tetragonal ordered Cd0.5Zn0.5Te (I-42d, no. 122), Na_Zn center by the study of a defect (r²SCAN+rVV10, against HSE06's band edges) -> defect formation energy at mid-gap under the most favorable growth conditions 0.58 eV
LiAlSe2 (I-42d) by r²SCAN+rVV10 -> V/N 22.9 A^3/atom
hexagonal TaMnGe (P-62m, no. 189) by r²SCAN -> V/N 15.0 A^3/atom
TaNi3 (Pmmn), (100) surface, no spin by r²SCAN -> E_surf 2.50 J/m2
orthorhombic CaPdZn (Pnma, no. 62) by r²SCAN -> V/N 19.9 A^3/atom
tetragonal Ir2TaGa (P4/mmm, no. 123), (102)-oriented surface by r²SCAN -> E_surf 2.20 J/m2
monoclinic Ag2SiSe3 (P21/c, no. 14), neutral Va_Ag center, Ag-rich chemical potentials by r²SCAN -> formation energy E_f 0.59 eV
monoclinic ordered BeSnAs0.5P1.5 (C2, no. 5) by r²SCAN+rVV10 -> calculated band gap 1.03 eV
orthorhombic Ca2MgSb2 (Pnma, no. 62) by r²SCAN+rVV10 -> V/N 29.4 A^3/atom
wurtzite-stannite Cu2MgSiS4, face: (0 1 0), atoms: as cut by a search for surface states (r²SCAN+rVV10) -> calculated energy gap at the crystal face 2.01 eV
trigonal TiTeS (P-3m1, no. 164) by r²SCAN+rVV10 -> surface energy of the most stable facet and termination 0.31 J/m2, work function ϕ of the energetically favoured termination of the easiest-to-form crystal face 4.80 eV
hexagonal LaPtIn (P-62m, no. 189) by r²SCAN+rVV10 -> ρ_calc 10.50 g/cm^3, energy above the convex hull of competing phases -64 meV/atom, atomization energy per atom 5.43 eV/atom, DOS at E_F 0.77 per eV per atom
orthorhombic Ag2GeTe2Se (Cmc21, no. 36), Li_Ge center by the study of a defect in DD-RSH-CAM (in r²SCAN+rVV10's lattice) -> DD-RSH-CAM acceptor ionisation energy of the defect, measured from the valence band edge 0.37 eV, DD-RSH-CAM depth of the defect's deepest level from the nearer band edge 0.37 eV
rhombohedral BaCu (R-3m, no. 166) by r²SCAN+rVV10 -> bulk modulus B_0 19 GPa
tetragonal ordered Mg0.25Cd0.5Zn0.25Se (I-4, no. 82), Tl_Mg center by the study of a defect (r²SCAN+rVV10, against HSE06's band edges, with one trapped carrier's self-interaction removed) -> defect formation energy at mid-gap under the most favorable growth conditions 0.28 eV, defect formation energy at mid-gap on the lowest-energy site under the most favorable growth conditions 0.28 eV
orthorhombic ordered Hg0.6Zn0.4Te0.2S0.8 (Imm2, no. 44) by HSE -> calculated band gap 0.33 eV